DFT results

* 1T-HfSe2 in P-3m1, sheet, 3 layers: HSE06@PBE E_vac − E_CBM 4.73 eV
* Ge₂S₅Sc₂, 2D sheet: rev-vdW-DF2 E_vac − E_CBM 5.29 eV
* Al5PAs4 in Cm, (010) surface, 8.0 Å film: HSE06@PBE E_vac − E_CBM 4.00 eV
* ordered MoS₁.₅Se₀.₅ in Cm, 2D sheet, 1 layer: HSE06@PBE (remark: doubtful) E_vac − E_CBM 3.54 eV